| compound | symmetry | case | theory | remark | result | observed |
|---|---|---|---|---|---|---|
| Mg substitutional at the W site of freestanding single-layer 2H-WS2 | - | - | HSE06 | may be a broken-symmetry spin state; such sites, shapes and spins missed their lab check | total spin magnetisation (q = -2) 0.0 μ_B | - |
| silicon | - | substitutional Al neighboring F at an interstitial site, defect charge of 0 | r2SCAN | such values missed their lab check; one k-point can split like atoms by about 0.3 eV; the frozen core may make Si's shifts 10 to 20% too large | Si 2p binding energy shift relative to defect-free bulk in the initial-state approximation (single atom 2.6 Å from the defect centre) 1.08 eV; initial-state EB(defective) − EB(pristine) for Si 2p, averaged over 3 atoms 2.7 Å from the defect center -0.61 eV; initial-state EB(defective) − EB(pristine) for Si 2p, averaged over 3 atoms 3.7 Å from the defect center 0.04 eV; initial-state EB(defective) − EB(pristine) for Si 2p, averaged over 4 atoms 3.9 Å from the defect center -0.01 eV; initial-state EB(defective) − EB(pristine) for Si 2p, averaged over 3 atoms 4.2 Å from the defect center -0.09 eV; initial-state EB(defective) − EB(pristine) for Si 2p, averaged over 3 atoms 4.3 Å from the defect center 0.10 eV | - |
| alpha-quartz SiO2 | P3221 | vanadium (V, which isn't a vacancy) on Si's site, charge 0, spin 1/2, about C2 symmetry, nucleus: O with 2 Si at 1.61 to 1.62 Å, 3.55 Å from the atom with the most spin, mean of 2 alike | HSE06 | - | isotropic ¹⁷O HFCC -0.84 MHz; b(¹⁷O) in A∥ = a + 2b -0.29 MHz; ¹⁷O NQCC -5.47 MHz; ηQ 0.17; Voronoi atomic spin population ρ 0.000 electrons | - |
| alpha-alumina | - | Mg-on-Al substitution neighboring H at an interstitial site, charge -1, spin 1/2, about C3 symmetry, nucleus: Mg with 1 H at 1.90 Å and 6 O at 1.99 to 2.07 Å, part of the defect, 1.9 Å from the atom with the most spin | DD-PBE0 on HSE06 geometries | this charge is never the stable one | ²⁵Mg quadrupolar coupling constant CQ 0.51 MHz; Voronoi atomic spin population ρ 0.006 electrons | - |
| gas-phase reaction TiCl3(SMe) → TiCl3 + SMe | - | - | a collision-limit estimate on ωB97M(2)//PBE0-D3(BJ) | not checked against measurements | upper bound on log10(k∞/s⁻¹) at 200 °C -12.2; upper bound on log10(k∞/s⁻¹) at 300 °C -7.0; upper bound on log10(k∞/s⁻¹) at 400 °C -3.4 | - |
| 4H-silicon carbide | - | N-on-C substitution neighboring a vacancy on the Si sublattice, 4H polytype, charge -1, spin 1, on the hexagonal site of C and the quasi-cubic site of Si, about Cs symmetry, nucleus: N with 3 Si at 1.76 to 1.77 Å, part of the defect, 3.46 Å from the atom with the most spin | HSE06 | - | a_iso(¹⁴N) -0.95 MHz; ¹⁴N dipolar HFCC A_dip (A∥ = A_iso + 2A_dip) -0.02 MHz; ¹⁴N NQCC -2.66 MHz; ηQ 0.10; Voronoi atomic spin population ρ 0.002 electrons; Ns↑ − Ns↓ in the atom's PAW sphere -0.001 electrons | - |
| free-standing Hf0.5Zr0.5O2 slab (parent phase: tetragonal P42/nmc, orientation: (101), cation layers: 6) | - | indexed on a 3.6 × 3.6 × 5.2 Å cell, Hf and Zr in alternate planes, bare, doped with 1 Sr for Hf and 1 O vacancy per 45 Å² cell, dopants in the outermost cation layer | r2SCAN on r2SCAN+rVV10 geometries | the same calculation in r2SCAN+rVV10 missed its lab check; the doped film is only metastable; the doped film is only metastable with the dopants in the middle | segregation energy from the film's middle (negative if favorable) -3.253 eV per Sr | - |
| gas-phase reaction Si(CH3)3(N(CH3)2) + cyclo[OSiH2OSiH2] → Si(CH3)3(OSiH2OSiH2N(CH3)2) | - | second reactant: a molecular model of a siloxane ring of two Si; surface modeled: silica | r2SCAN-D4//ωB97X-D3(BJ) | not checked against measurements | enthalpic barrier at 298 K from infinitely separated reactants along the singlet reaction path 6.9 kJ/mol | - |
| Ru(0001), with a quarter layer of O in hcp hollows (2×2) | - | C atom (bonded to 2 H, C and Ru) of intact adsorbed (2,4-dimethylpentadienyl)(ethylcyclopentadienyl)ruthenium, coverage 0.99 per nm² | r2SCAN ΔSCF on r2SCAN+rVV10 geometries | its lab check passed, but had no case like this | BE(C 1s) relative to the Fermi edge with single-line experimental calibration 283.90 eV | - |
| polar orthorhombic (Pca21) HfO2 with Dy on 12.5% of the cation sites and compensating vacancies on 3.12% of the O sites | - | stress-free, one quasi-random Hf28Dy4O62 cell | HSE06 | not checked against measurements | lattice constant a 5.264 Å; b lattice parameter 5.076 Å; c-axis length 5.128 Å | - |
| diamond-cubic Ge | Fd-3m | Ti on Ge's site, in its lowest form at each charge | HSE06 | - | hydrostatic strain-induced shift in formation energy for charge state q = 0 at ΔV/V = -1.5% 50 meV; hydrostatic strain-induced shift in formation energy for charge state q = 0 at ΔV/V = +1.5% -48 meV; change in defect formation energy at -2% biaxial strain in the (001) plane, most favorable orientation, charge state 0 56 meV; change in defect formation energy at +2% biaxial strain in the (001) plane, most favorable orientation, charge state 0 -104 meV; formation energy at -1% strain under [110] uniaxial stress relative to the unstrained crystal, charge state 0, energetically most favourable orientation 16 meV; formation energy at +1% strain under [110] uniaxial stress relative to the unstrained crystal, charge state 0, energetically most favourable orientation -25 meV | - |
| H in place of one Si atom 4.4 Å below the Co/Si-terminated CoSi(100) surface | - | H sits at the side of the vacancy, whose formation is included | RPBE on rescaled rev-vdW-DF2 geometries | the same calculation in rev-vdW-DF2 missed its lab check on pure metals; the clean slab may be magnetic | substitution energy (H taken from gaseous ½ H2, Si returned to solid Si) 2.09 eV | - |
| [PtCl2(OH)4]2- + Cl- + H+ = [PtCl3(OH)3]2- + H2O (aqueous) | - | - | PBE0-D3(BJ)/SMD//B3LYP-D4 with 12 explicit outer waters | not checked against measurements, and ωB97M-V/SMD's mean absolute error on binding constants is 1.8 log units | base-10 logarithm of the equilibrium constant at 25 °C 5.4 | - |
| CsCl-type RuAl Σ3 (111)[1-10] symmetric tilt boundary with interstitial N | - | 3.24 at/nm² of solute | LAK + Landauer transport | the same calculation in r2SCAN missed its lab check on pure metals' clean boundaries; the solute hardly binds there; the solute's site lies off the boundary plane; the functionals differ widely on the added resistance; may not be converged | increase in resistance-area product over the clean boundary -0.060 fΩ m²; specific resistance 1.47 fΩ m²; average electron reflection coefficient 67.1 %; Landauer G/A 0.4575 ×10¹⁵ S/m² | - |
| HfZrO4 | Pc | Ga on Hf's site next to N on O's site, polar orthorhombic phase, Hf and Zr in alternate (001) planes, charge +2, at a 4-fold site of O, C1 symmetry, local vibrational mode: the only one | r2SCAN | - | fractional contribution of the defect's nitrogen atom to the kinetic energy of the mode 0.60; fraction of the mode's kinetic energy on one O atom 1.43 Å from the defect N atom 0.26; fraction of the mode's kinetic energy on one O atom 1.47 Å from the defect N atom 0.13 | - |
| pristine Mo(110) | - | reaction Hf(NMe2)4 → C8H23HfN4* + H* (by C-H scission; Hf(NMe2)4 = tetrakis(dimethylamido)hafnium) at a full inhibitor layer of butanal (bound by butanal → C4H7O* + ½ H2; 5.9 per nm²), less one molecule per cell,, supercell area 1.54 nm², p_gas = 10 Pa | transition-state theory on r2SCAN+rVV10 | not checked against measurements; with estimated vibrations | Arrhenius Ea of the reaction from the adsorbed state at 250 °C 1.97 eV; log10 of the prefactor of the reaction from the adsorbed state in s⁻¹ at 250 °C 9.1; log10 of the rate constant from the adsorbed state in s⁻¹ at 250 °C -9.9; log10 of the reaction probability at 250 °C -22.6 | - |
| gaseous BeI2 | - | - | PBE0-D3(BJ) | - | interatomic distance between the central beryllium atom and the iodine atom of the ligand 2.159 Å; q_IAO of the central Be 1.34 e; atoms-in-molecules (AIM) charge of the central Be atom 1.62 e | - |
| single H trapped at an O vacancy in amorphous In–Ga–O with an In:Ga cation ratio of 1:2 | - | Ga-bound H in charge state +1, bond length 1.56 Å, min. H···O separation 2.69 Å | r2SCAN | a learned potential made the glass; this method's wavenumbers just missed their lab check | highest H vibrational frequency in the harmonic approximation 1883 cm⁻¹; Bader charge of H -0.39 e | - |
| substitutional N on one Al site 2.9 Å below the Al-terminated NiAl(100) surface | - | N displaced from the lattice site after relaxation | BEEF-vdW on rescaled rev-vdW-DF2 geometries | the same calculation in rev-vdW-DF2 missed its lab check on pure metals; run without spin, though it may be magnetic; a host atom moved far off its site; metastable, as a structure with a displaced host atom lies lower; reference state: run without spin, though it may be magnetic | segregation energy relative to the equivalent site 5.7 Å below the surface (negative if this site is favored) -1.17 eV | - |
| O_i near the a-SiO2/a-InGaZnO4 interface | - | 0.4 Å into the amorphous InGaZnO4 from interface 2, bonded to 1 O + 1 Si at charge +1, bonded to 1 Si + 1 Zn at charge -2 | HSE06 | one site in one model; the defect moves or rebonds away from this site | integrated spin density in charge state 0 0.00 μ_B; shortest bond length of the O atom, to Si, charge state 0 1.565 Å; Q(O) from IAO analysis, charge state 0 -1.07 e | - |
| random diamond-cubic Si0.833Sn0.167 alloy | - | - | r2SCAN | - | lattice constant a 5.623 Å; ⟨r_Si-Si⟩, mean bond length 2.379 Å; average Si-Sn bond length 2.564 Å; ⟨r_Sn-Sn⟩, mean bond length 2.733 Å | - |
| tetragonal (P42/nmc) phase of HfO2 with cation-site La on 6.25% of cation sites and anion-site F on 3.12% of anion sites | - | cell and ions relaxed to zero stress, single Hf30La2O62F2 SQS cell | PBEsol | the same calculation in r2SCAN+rVV10 missed its lab check; the tetragonal cell has distorted in this method | ΔE relative to the polar Pca2_1 phase 49.0 meV per formula unit | - |
| B2 ScAg | Pm-3m | - | r2SCAN | - | a 3.4156 Å | a = 3.412 Å (CsCl type, 298 K) |
| SiF2 on the bare iridium (111) surface | - | molecularly adsorbed at 0.98 per nm² | r2SCAN+rVV10 | - | Bader charge on the adsorbate (net, positive for electron loss) 0.91 e; work function change upon adsorption 0.33 eV | - |
| amorphous In-Zn oxide (In:Zn = 1:5) | - | O atom (bonded to 1 In and 3 Zn; 2.74 Å from the defect) at interstitial H (charge -1; as a hydroxyl; nearest metals Zn at 2.4 Å, Zn at 2.5 Å, In at 2.6 Å, Zn at 2.7 Å and In at 2.9 Å) | HSE06 on r2SCAN geometries | such values missed their lab check; a learned potential made the glass; it may ionize in a larger cell; metals trap two of the electrons, and in HSE06 such forms are almost never as stable as charge +1 | electric quadrupole coupling constant C_Q of the O-17 nucleus 2.40 MHz | - |
| gas-phase reaction RuHF4 → RuF3 + HF | - | - | r2SCAN-D4//PBE0-D3(BJ) | not checked against measurements | ΔH_298K for the reaction 59.3 kJ/mol | - |
| titanium nitride | Fm-3m | under equibiaxial tensile strain in the (111) plane, relaxed along the normal | r2SCAN | - | true stress averaged over the two in-plane directions at ε_biax = 0.8% 4.72 GPa; true stress averaged over the two in-plane directions at ε_biax = 2% 11.3 GPa; true stress averaged over the two in-plane directions at ε_biax = 4% 21.0 GPa; true stress averaged over the two in-plane directions at ε_biax = 6% 29.5 GPa; true stress averaged over the two in-plane directions at ε_biax = 8% 37.1 GPa | - |
| lone W atom on free-standing trigonal-prismatic (1H) monolayer MoS2 with two O replacing the stacked S pair of one column | - | - | HSE06+rVV10 on r2SCAN+rVV10 geometries | the same calculation in r2SCAN+rVV10 missed its lab check | energy at the top of the pass-through barrier, relative to the atom far from the sheet -1.48 eV; energy of the penetration transition state referenced to the adatom on the pristine sheet 0.36 eV | - |
| perovskite SrTiO3 with 1 Mg for Ti and 1 W for Ti in 4 formula units | - | lowest arrangement found, stress-free, space group P-1, pseudocubic axes a ≤ b ≤ c, single domain at 0 K and fixed strain | LDA | the same calculation in r2SCAN+rVV10 missed its lab check; omits the quantum motion that keeps real SrTiO3 non-polar | relative permittivity εr in the a direction from the D–E chord between ±1 MV/cm 89.5; dielectric polarisation induced along a by a 1 MV cm⁻¹ field 7.83 μC/cm²; dielectric energy density under a field of 1 MV/cm applied along a 3.56 J/cm³ | - |
| N_O defect in a-In-Ga-Zn-O with a cation ratio of In:Ga:Zn = 5:1:6 | - | average over sites | HSE06 | a learned potential made the glass; not checked against measurements, and a related check on crystals missed | ΔE for filling V_O with ½N2 (q = 0 → -1, EF = E_CBM, negative if favorable) 1.27 eV; ΔE for filling V_O with ½N2 (q = +2 → -1, EF = E_CBM, negative if favorable) 1.42 eV | - |
| Cl_O defect in a-In-Ga-Zn-O with a cation ratio of In:Ga:Zn = 2:1:1 | - | mean over sites, EF = Ec, versus ½Cl2 and ½O2 | HISS | a learned potential made the glass; not checked against measurements | formation energy at charge +1 2.42 eV | - |
| Al-substituted rutile TiO2 (16-f.u. supercell, 2 Al_Ti, 1 oxygen vacancy) | - | lowest arrangement found, (101) film strained 50% of the way to the lattice of IrO2, space group Cm, the ideal rutile cell's axes, single domain at 0 K and fixed strain | LDA | the same calculation in r2SCAN+rVV10 missed its lab check; the rutile cell can't hold a distortion that may lower it; functionals give different space groups; for one orientation of the dopants; the cell is polar, so this may be a frozen ferroelectric's response; undoped rutile TiO2 comes out much too soft | avg. static dielectric constant κ 180; out-of-plane static dielectric constant 298; static dielectric constant along a 80.6; total (electronic + ionic) dielectric constant along b 73.4; c-axis static dielectric constant 386 | - |